Computed values

crystal  space group  method  result
chalcopyrite CuBSe2  -  HSE06  calculated smallest direct gap 2.396 eV
Mg-Pt-Zn-Ga compound Mg3Pt2ZnGa3  P-62m, hexagonal  HSE06  calculated band gap E_g 0.00 eV